Q: What does r²SCAN give for a Ga atom (neighbours O at 1.79, 1.83 and 1.85 Å; nearest metal Ga at 2.90 Å; 1.86 Å from the defect) at an O vacancy (charge +1; the missing O was bonded to 2 Ga and 1 Zn; nearest metals Ga at 1.7 Å, Ga at 1.9 Å, Zn at 2.3 Å, Ga at 3.6 Å and In at 3.8 Å) in amorphous InGaZnO4 of low density (4.75 g/cm³) (remark: a learned potential made the glass; this form is never the stable one in HSE06)?
A: The s contribution to the local spin moment in the PAW sphere is 0.034 electrons, the p contribution to the atom's net spin in its projector augmented-wave (PAW) sphere is 0.054 electrons and the d-orbital spin population in the atom's PAW sphere is 0.014 electrons.

Task: estimate the r²SCAN result for an O atom (neighbours Ga at 1.82 Å (which has 4 O), Ga at 1.92 Å (5 O), Ga at 1.93 Å (6 O); 2.81 Å from the defect) at an O vacancy (charge +1; the missing O was bonded to 3 Ga; nearest metals Ga at 1.9 Å, Ga at 2.0 Å, Ga at 2.2 Å, Ga at 3.1 Å and Ga at 3.3 Å) in a-Ga₂O₃ (remark: a learned potential made the glass; this form is never the stable one in HSE06).
Answer: s contribution to the local spin moment in the PAW sphere 0.005 electrons and p contribution to the atom's net spin in its projector augmented-wave (PAW) sphere 0.042 electrons

Task: estimate the r²SCAN result for an In atom (neighbours O at 2.04, 2.06, 2.07 and 2.08 Å; nearest metal Ga at 2.93 Å; 2.25 Å from the defect) at an O vacancy (charge +1; the missing O was bonded to 3 In; nearest metals In at 2.0 Å, In at 2.2 Å, In at 2.3 Å, In at 3.1 Å and In at 3.6 Å) in amorphous InGaZnO_x (In/Ga/Zn molar ratio 10/1/1) (remark: a learned potential made the glass; it may ionize in a larger cell; this form is never the stable one in HSE06).
Answer: s contribution to the local spin moment in the PAW sphere 0.012 electrons, p contribution to the atom's net spin in its projector augmented-wave (PAW) sphere 0.013 electrons and d-orbital spin population in the atom's PAW sphere 0.006 electrons

Q: What does HSE06 on r2SCAN geometries give for an O atom (neighbours Ga at 1.85 Å (which has 4 O), Ga at 1.87 Å (4 O), Zn at 2.02 Å (5 O); 2.61 Å from the defect) at interstitial H (charge 0; as H on metal; nearest metals Zn at 1.8 Å, Ga at 2.8 Å, Zn at 2.9 Å, Zn at 3.0 Å and Zn at 3.2 Å) in amorphous InGaZnO_x (In/Ga/Zn molar ratio 1/3/6) (remark: a learned potential made the glass; the structure isn't a minimum in HSE06; this form is never the stable one in HSE06)?
A: The s contribution to the local spin moment in the PAW sphere is 0.003 electrons and the p contribution to the atom's net spin in its projector augmented-wave (PAW) sphere is 0.040 electrons.

Task: estimate the HSE06 on r2SCAN geometries result for a Ga atom (neighbours O at 1.82, 1.82 and 1.87 Å; nearest metal In at 3.20 Å; 1.78 Å from the defect) with the most spin in its sphere at an O vacancy (charge +1; the missing O was bonded to 1 In and 2 Ga; nearest metals Ga at 1.8 Å, Ga at 2.1 Å, In at 2.6 Å, Ga at 3.3 Å and Zn at 3.6 Å) in amorphous InGaZnO_x (In/Ga/Zn molar ratio 3/2/1) (remark: a learned potential made the glass; it may ionize in a larger cell; this form is never the stable one in HSE06).
Answer: s contribution to the local spin moment in the PAW sphere 0.088 electrons, p contribution to the atom's net spin in its projector augmented-wave (PAW) sphere 0.096 electrons and d-orbital spin population in the atom's PAW sphere 0.008 electrons

Task: estimate the HSE06 on r2SCAN geometries result for an In atom (neighbours O at 2.10, 2.18, 2.21 and 2.21 Å; nearest metal In at 3.06 Å; 1.88 Å from the defect) with the most spin in its sphere at an O vacancy holding one H (charge 0; as H on metal; the missing O was bonded to 3 In; nearest metals In at 1.9 Å, In at 2.1 Å, In at 2.5 Å, Zn at 2.6 Å and In at 3.6 Å) in amorphous In-Ga-Zn oxide (In:Ga:Zn = 3:1:1) (remark: a learned potential made the glass; this form is never the stable one in HSE06).
Answer: s contribution to the local spin moment in the PAW sphere 0.096 electrons, p contribution to the atom's net spin in its projector augmented-wave (PAW) sphere 0.080 electrons and d-orbital spin population in the atom's PAW sphere 0.007 electrons

Q: What does LAK on r2SCAN geometries give for an O atom (neighbours Ga at 1.84 Å (which has 3 O), Ga at 1.92 Å (5 O), In at 2.21 Å (6 O); 2.84 Å from the defect) at an O vacancy (charge +1; the missing O was bonded to 1 Ga and 2 Zn; nearest metals Ga at 1.8 Å, Zn at 2.0 Å, Zn at 2.4 Å, Zn at 3.5 Å and Zn at 3.7 Å) in amorphous InGaZnO_x (In/Ga/Zn molar ratio 1/1/2) (remark: a learned potential made the glass; this form is never the stable one in HSE06)?
A: The s contribution to the local spin moment in the PAW sphere is 0.008 electrons and the p contribution to the atom's net spin in its projector augmented-wave (PAW) sphere is 0.066 electrons.

Task: estimate the r²SCAN result for an H atom (neighbours Zn at 1.81 Å (which has 4 O); nearest O at 1.86 and 2.51 Å) with the most spin in its sphere at interstitial H (charge 0; as H on metal; nearest metals Zn at 1.8 Å, Zn at 2.3 Å, Zn at 2.3 Å, Ga at 2.3 Å and Ga at 2.5 Å) in amorphous InGaZnO_x (In/Ga/Zn molar ratio 4/1/1) (remark: a learned potential made the glass; the structure isn't a minimum in HSE06; this form is never the stable one in HSE06).
Answer: s contribution to the local spin moment in the PAW sphere 0.234 electrons

Q: What does HSE06 on r2SCAN geometries give for an H atom (neighbours Zn at 1.63 Å (which has 3 O), Zn at 1.76 Å (4 O); nearest O at 2.37 and 2.42 Å) at interstitial H (charge 0; as H on metal; nearest metals Zn at 1.6 Å, Zn at 1.8 Å, Zn at 2.4 Å, Zn at 3.2 Å and Zn at 3.3 Å) in amorphous InGaZnO_x (In/Ga/Zn molar ratio 5/1/6) (remark: a learned potential made the glass; the structure isn't a minimum in HSE06; this form is never the stable one in HSE06)?
A: The s contribution to the local spin moment in the PAW sphere is 0.103 electrons.

Q: What does r²SCAN give for a Ga atom (neighbours O at 1.85, 1.87, 1.88 and 1.89 Å; nearest metal Ga at 2.89 Å; 3.44 Å from the defect) at an O vacancy (charge +1; the missing O was bonded to 3 Ga; nearest metals Ga at 1.8 Å, Ga at 1.9 Å, Ga at 2.5 Å, Zn at 3.1 Å and Ga at 3.4 Å) in a-GaZnO (Ga:Zn = 5:1) (remark: a learned potential made the glass; this form is never the stable one in HSE06)?
A: The s contribution to the local spin moment in the PAW sphere is 0.005 electrons, the p contribution to the atom's net spin in its projector augmented-wave (PAW) sphere is 0.003 electrons and the d-orbital spin population in the atom's PAW sphere is 0.001 electrons.

Task: estimate the LAK on r2SCAN geometries result for a Ga atom (neighbours O at 1.83 and 1.89 Å; H at 1.56 Å; nearest metal Zn at 2.54 Å; 1.56 Å from the defect) with the most spin in its sphere at an O vacancy holding one H (charge 0; as H on metal; the missing O was bonded to 1 Ga and 2 Zn; nearest metals Ga at 1.6 Å, Zn at 1.7 Å, Zn at 2.3 Å, Ga at 3.2 Å and Ga at 3.4 Å) in a-GaZnO (Ga:Zn = 1:1) (remark: a learned potential made the glass; this form is never the stable one in HSE06).
Answer: s contribution to the local spin moment in the PAW sphere 0.039 electrons, p contribution to the atom's net spin in its projector augmented-wave (PAW) sphere 0.114 electrons and d-orbital spin population in the atom's PAW sphere 0.013 electrons

Q: What does LAK on r2SCAN geometries give for an In atom (neighbours O at 2.06, 2.11, 2.18, 2.26, 2.31 and 2.57 Å; nearest metal In at 3.08 Å; 4.98 Å from the defect) at an O vacancy (charge +1; the missing O was bonded to 1 In and 2 Ga; nearest metals Ga at 1.7 Å, Ga at 2.2 Å, In at 2.2 Å, In at 3.2 Å and Ga at 3.2 Å) in a-InGaO (In:Ga = 3:1) (remark: a learned potential made the glass; this form is never the stable one in HSE06)?
A: The s contribution to the local spin moment in the PAW sphere is 0.003 electrons, the p contribution to the atom's net spin in its projector augmented-wave (PAW) sphere is 0.002 electrons and the d-orbital spin population in the atom's PAW sphere is 0.000 electrons.

Q: What does HSE06 on r2SCAN geometries give for an O atom (neighbours Ga at 1.86 Å (which has 3 O), Ga at 1.97 Å (5 O), In at 2.13 Å (5 O); 2.78 Å from the defect) at an O vacancy (charge +1; the missing O was bonded to 2 Ga and 1 Zn; nearest metals Zn at 1.8 Å, Ga at 1.8 Å, Ga at 2.9 Å, Ga at 3.2 Å and Ga at 3.2 Å) in amorphous InGaZnO_x (In/Ga/Zn molar ratio 1/2/1) (remark: a learned potential made the glass; this form is never the stable one in HSE06)?
A: The s contribution to the local spin moment in the PAW sphere is 0.004 electrons and the p contribution to the atom's net spin in its projector augmented-wave (PAW) sphere is 0.039 electrons.

Q: What does HSE06 on r2SCAN geometries give for an In atom (neighbours O at 1.99, 2.05, 2.07 and 2.13 Å; nearest metal In at 3.17 Å; 3.59 Å from the defect) at an O vacancy holding one H (charge 0; as H on metal; the missing O was bonded to 3 In; nearest metals In at 1.9 Å, In at 2.1 Å, Ga at 3.2 Å, In at 3.3 Å and In at 3.5 Å) in a-InGaO (In:Ga = 1:1) (remark: a learned potential made the glass; it may ionize in a larger cell; this form is never the stable one in HSE06)?
A: The s contribution to the local spin moment in the PAW sphere is 0.002 electrons, the p contribution to the atom's net spin in its projector augmented-wave (PAW) sphere is 0.001 electrons and the d-orbital spin population in the atom's PAW sphere is 0.000 electrons.

Task: estimate the LAK on r2SCAN geometries result for a Ga atom (neighbours O at 1.82, 1.86, 1.86 and 1.91 Å; nearest metal Zn at 2.82 Å; 2.09 Å from the defect) at an O vacancy (charge +1; the missing O was bonded to 2 Ga and 1 Zn; nearest metals Ga at 1.6 Å, Zn at 1.8 Å, Ga at 2.1 Å, Zn at 3.4 Å and Zn at 3.4 Å) in amorphous Ga-Zn oxide (Ga:Zn = 1:5) (remark: a learned potential made the glass; this form is never the stable one in HSE06).
Answer: s contribution to the local spin moment in the PAW sphere -0.002 electrons, p contribution to the atom's net spin in its projector augmented-wave (PAW) sphere -0.003 electrons and d-orbital spin population in the atom's PAW sphere 0.000 electrons

Task: estimate the LAK on r2SCAN geometries result for an O atom (neighbours Ga at 1.83 Å (which has 4 O), Zn at 1.97 Å (6 O), In at 2.08 Å (4 O); 3.33 Å from the defect) at an O vacancy (charge +1; the missing O was bonded to 1 In, 1 Ga and 1 Zn; nearest metals In at 2.0 Å, Ga at 2.1 Å, Zn at 2.2 Å, Ga at 3.3 Å and Ga at 3.7 Å) in amorphous In-Ga-Zn oxide (In:Ga:Zn = 1:4:1) (remark: a learned potential made the glass; this form is never the stable one in HSE06).
Answer: s contribution to the local spin moment in the PAW sphere 0.005 electrons and p contribution to the atom's net spin in its projector augmented-wave (PAW) sphere 0.047 electrons

Q: What does HSE06 on r2SCAN geometries give for a Zn atom (neighbours O at 1.93, 1.99, 1.99, 2.12 and 2.45 Å; nearest metal Zn at 2.86 Å; 5.49 Å from the defect) at an O vacancy holding one H (charge 0; as H on metal; the missing O was bonded to 1 In and 3 Ga; nearest metals Ga at 1.7 Å, In at 2.2 Å, Ga at 2.3 Å, Ga at 2.4 Å and Ga at 3.0 Å) in amorphous In-Ga-Zn oxide (In:Ga:Zn = 1:3:2) (remark: a learned potential made the glass; this form is never the stable one in HSE06)?
A: The s contribution to the local spin moment in the PAW sphere is 0.002 electrons, the p contribution to the atom's net spin in its projector augmented-wave (PAW) sphere is 0.001 electrons and the d-orbital spin population in the atom's PAW sphere is 0.001 electrons.

Q: What does r²SCAN give for an In atom (neighbours O at 2.00, 2.08, 2.23, 2.24 and 2.25 Å; nearest metal Zn at 3.13 Å; 2.74 Å from the defect) at interstitial H (charge 0; as H on metal; nearest metals Zn at 1.7 Å, Zn at 1.9 Å, In at 2.7 Å, Ga at 3.1 Å and In at 3.3 Å) in amorphous InGaZnO_x (In/Ga/Zn molar ratio 3/1/2) (remark: a learned potential made the glass; the structure isn't a minimum in HSE06; this form is never the stable one in HSE06)?
A: The s contribution to the local spin moment in the PAW sphere is -0.002 electrons, the p contribution to the atom's net spin in its projector augmented-wave (PAW) sphere is -0.002 electrons and the d-orbital spin population in the atom's PAW sphere is 0.001 electrons.

Task: estimate the HSE06 on r2SCAN geometries result for an H atom (neighbours Zn at 1.62 Å (which has 3 O), Zn at 1.89 Å (3 O), Zn at 2.24 Å (4 O); nearest O at 2.62 and 2.66 Å) at an O vacancy holding one H (charge 0; as H on metal; the missing O was bonded to 1 Ga and 3 Zn; nearest metals Zn at 1.7 Å, Zn at 1.9 Å, Zn at 2.3 Å, Ga at 2.7 Å and Zn at 3.3 Å) in a-GaZnO (Ga:Zn = 1:2) (remark: a learned potential made the glass; this form is never the stable one in HSE06).
Answer: s contribution to the local spin moment in the PAW sphere 0.005 electrons

Task: estimate the LAK on r2SCAN geometries result for an In atom (neighbours O at 2.09, 2.11, 2.12, 2.13 and 2.21 Å; nearest metal Zn at 2.98 Å; 3.13 Å from the defect) at interstitial H (charge 0; as H on metal; nearest metals Zn at 1.8 Å, Zn at 1.8 Å, Ga at 3.1 Å, In at 3.1 Å and Zn at 3.2 Å) in amorphous InGaZnO_x (In/Ga/Zn molar ratio 1/1/4) (remark: a learned potential made the glass; the structure isn't a minimum in HSE06; this form is never the stable one in HSE06).
Answer: s contribution to the local spin moment in the PAW sphere -0.002 electrons, p contribution to the atom's net spin in its projector augmented-wave (PAW) sphere -0.002 electrons and d-orbital spin population in the atom's PAW sphere 0.000 electrons

Q: What does HSE06 on r2SCAN geometries give for a Zn atom (neighbours O at 2.00, 2.04, 2.09, 2.11 and 2.37 Å; H at 1.74 Å; nearest metal Zn at 2.78 Å; 1.74 Å from the defect) at interstitial H (charge 0; as H on metal; nearest metals Zn at 1.7 Å, Zn at 1.8 Å, Zn at 2.8 Å, Zn at 2.9 Å and In at 2.9 Å) in amorphous In-Zn oxide (In:Zn = 1:3) (remark: a learned potential made the glass; the structure isn't a minimum in HSE06; this form is never the stable one in HSE06)?
A: The s contribution to the local spin moment in the PAW sphere is -0.010 electrons, the p contribution to the atom's net spin in its projector augmented-wave (PAW) sphere is 0.009 electrons and the d-orbital spin population in the atom's PAW sphere is 0.059 electrons.

Q: What does LAK on r2SCAN geometries give for a Zn atom (neighbours O at 1.90, 1.94 and 2.09 Å; H at 1.70 Å; nearest metal In at 3.04 Å; 1.7 Å from the defect) at an O vacancy holding one H (charge 0; as H on metal; the missing O was bonded to 2 In and 1 Zn; nearest metals Zn at 1.8 Å, In at 2.1 Å, In at 2.3 Å, In at 3.4 Å and Zn at 3.4 Å) in amorphous InGaZnO_x (In/Ga/Zn molar ratio 2/1/3) (remark: a learned potential made the glass; it may ionize in a larger cell; this form is never the stable one in HSE06)?
A: The s contribution to the local spin moment in the PAW sphere is 0.010 electrons, the p contribution to the atom's net spin in its projector augmented-wave (PAW) sphere is 0.012 electrons and the d-orbital spin population in the atom's PAW sphere is 0.004 electrons.

Task: estimate the HSE06 on r2SCAN geometries result for an O atom (neighbours Zn at 1.91 Å (which has 4 O), Zn at 2.00 Å (4 O), In at 2.15 Å (5 O), In at 2.27 Å (4 O); 2.49 Å from the defect) at an O vacancy holding one H (charge 0; as H on metal; the missing O was bonded to 1 In and 3 Zn; nearest metals In at 1.9 Å, Zn at 1.9 Å, In at 2.4 Å, In at 2.6 Å and Zn at 3.2 Å) in a-InZnO (In:Zn = 1:2) (remark: a learned potential made the glass; it may ionize in a larger cell; this form is never the stable one in HSE06).
Answer: s contribution to the local spin moment in the PAW sphere 0.008 electrons and p contribution to the atom's net spin in its projector augmented-wave (PAW) sphere 0.070 electrons

Q: What does LAK on r2SCAN geometries give for an In atom (neighbours O at 2.13, 2.13, 2.14, 2.17 and 2.19 Å; nearest metal In at 3.22 Å; 4.53 Å from the defect) at an O vacancy (charge +1; the missing O was bonded to 2 Ga and 1 Zn; nearest metals Ga at 1.8 Å, Zn at 2.0 Å, In at 2.5 Å, Ga at 3.0 Å and Zn at 3.2 Å) in amorphous InGaZnO_x (In/Ga/Zn molar ratio 2/3/1) (remark: a learned potential made the glass; it may ionize in a larger cell; this form is never the stable one in HSE06)?
A: The s contribution to the local spin moment in the PAW sphere is 0.005 electrons, the p contribution to the atom's net spin in its projector augmented-wave (PAW) sphere is 0.002 electrons and the d-orbital spin population in the atom's PAW sphere is 0.001 electrons.